First-principles data

Calculations on a complex of a Ge-on-Y substitution and an Y vacancy in bixbyite yttrium oxide with DFT-HSE06 (remark: Ge_Y–v_Y(+2) can rearrange into a lower defect; the host may rearrange around Ge_Y–v_Y(+2); a lower state of Ge_Y–v_Y(+2) may be missing; shallow levels aren't counted) yield a highest stable charge state q_max of 2 e.

Calculations on a (100) slab of ScBi3Se6 (space group #11) (Bi-terminated, with Se beneath) with r²SCAN+rVV10 yield an E_surf of 0.53 J m⁻².

With r²SCAN+rVV10, we obtain for the (210) surface of Ba6ZrS8 (space group Fm-3m) (ending in S over Ba4S2, from the bulk band edges) an E_vac − E_CBM of 1.98 eV.

Calculations on a (001) slab of SbS2 (space group #12) (S-terminated, with Sb beneath, from the bulk band edges) with r²SCAN+rVV10 yield an E_vac − E_CBM of 3.92 eV.

Calculations on a (201) slab of GeVTe6 (space group #12) (terminated by a half layer of Te, with Te, Te, a half layer of Te and V beneath) with r²SCAN+rVV10 yield an E_surf of 0.23 J m⁻².

With DFT-HSE06, we obtain for a complex of a Ca-on-Al substitution and a Zn-on-Al substitution in α-alumina (space group #167) (remark: the host may rearrange around Ca_Al–Zn_Al(+2)) a magnetic moment (q = +2) of 2 μ_B.

With DFT-r2SCAN, we obtain for a (111) slab of B2 MgSc (space group #221) (terminated by a half layer of Sc, with Mg beneath) an azimuthally averaged tensile surface stress of 0.3 N/m.

With r²SCAN+rVV10 with HSE06 band edges, we obtain for a N-on-Se substitution in HgCu2GeTe2Se2 (space group #5) (in the growth regime where the defect forms most readily) a defect formation energy E^f for a mid-gap Fermi level of 2.65 eV.

Calculations on a (001) slab of Ga4Ca (space group #12) (Ga-terminated, with 2 Ga beneath) with DFT-r2SCAN yield a WF of 4.08 eV.

Calculations on a (0001) slab of hexagonal sodium phosphide (space group #194) (Na-terminated, with NaP beneath) with DFT-r2SCAN yield a computed electronic band gap of the surface of 0.98 eV.

Calculations on a (10-1) slab of Sc3YO (space group #14) (YSc2O-terminated, with Sc beneath) with DFT-r2SCAN yield a WF of 3.00 eV.

With r²SCAN with HSE06 band edges, we obtain for a Se antisite on the O site in YBO2Se (space group #36) (at (0, 0.12, 0.52), Wyckoff 4a) a charge-state transition level (+/0) referenced to the VBM of 0.70 eV, a charge-state transition level (+/0) under the CBM of 2.58 eV, a charge-state transition level (0/−) referenced to the VBM of 3.05 eV and a charge-state transition level (0/−) under the CBM of 0.23 eV.

With DFT-r2SCAN, we obtain for a (001) slab of CoHf4P (space group #124) (terminated by a half layer of CoP, with 4 Hf beneath) an E_surf of 2.00 J m⁻².

Calculations on F diffusing interstitially in orthorhombic disilicon dinitride oxide (singly negative) with DFT-HSE06 yield a [0 0 1] migration barrier of 0.95 eV.

With DFT-r2SCAN, we obtain for a (21-30) slab of vanadium monosulfide (space group #194) (S-terminated, with 2 V, S and S beneath) a m_loc of the uppermost V sites of 2.03 μ_B.

With r²SCAN with HSE06 band edges, we obtain for a Be vacancy in Sn2ZnBeAs4 (space group #82) a charge-state transition level (+/0) referenced to the VBM of 0.12 eV, a charge-state transition level (+/0) under the CBM of 1.03 eV, a charge-state transition level (0/2−) referenced to the VBM of 0.32 eV and a charge-state transition level (0/2−) under the CBM of 0.83 eV.

Calculations on a (0001) slab of Al2SrGe2 (space group #164) (Al-terminated, with Ge beneath) with DFT-r2SCAN yield an E_surf of 0.85 J m⁻².

Calculations on a neutral P vacancy in barium metaphosphate (space group #14) (Wyckoff position 4e at (0.21, 0.7, 0.58), P-rich limit) with DFT-r2SCAN yield an unrelaxed defect formation energy of 15.53 eV and a change in net magnetic moment of 1 μ_B.

Calculations on the (001) surface of SrCu4S3 (space group Cmcm) (ending in Cu over S and, on the other side, ending in SrS over Cu) with DFT-r2SCAN yield a surface energy averaged over both terminations of 0.57 J m⁻² and a mean direction-averaged surface stress (tensile positive) of -0.6 N/m.

Calculations on a F-on-Te substitution in defect chalcopyrite zinc gallium telluride (in the growth regime where the defect forms most readily) with r²SCAN+rVV10 with HSE06 band edges (remark: further charges may be stable) yield a formation energy E_f of the defect with charge +1 for a Fermi level at the top of the valence band of 0.95 eV and a formation energy E_f of the defect with charge -1 for a Fermi level at the top of the valence band of 2.75 eV.

With r²SCAN with HSE06 band edges, we obtain for an As-on-S substitution in Sr2P2S6 (space group #14) (reduced coordinates (0.28, 0.69, 0.96), position 4e) a number of unpaired electrons in the +3 charge state of 0.00, a number of unpaired electrons in the +2 charge state of 1, a number of unpaired electrons in the +1 charge state of 0.00, a number of unpaired electrons in the 0 charge state of 1 and a number of unpaired electrons in the -1 charge state of 0.00.

With r²SCAN with HSE06 band edges, we obtain for an O vacancy in Nb2CaO4 (space group #57) (4d position, fractional coordinates 0.49, 0.64, 0.25, optimal growth conditions for forming this defect) a defect formation energy E^f for a mid-gap Fermi level of 1.19 eV.

Calculations on a (100) slab of Al3Fe2Si (space group #227) (Al-terminated, with 2 Fe beneath) with DFT-r2SCAN yield a WF of 4.49 eV.

With r²SCAN+U, we obtain for a (100) slab of NiCu2O3 (space group #59) (NiCu2O3-terminated, with NiCu2O3 beneath) a m_loc of the uppermost Cu sites of 0.49 μ_B and a m_loc of the uppermost Ni sites of 1.64 μ_B.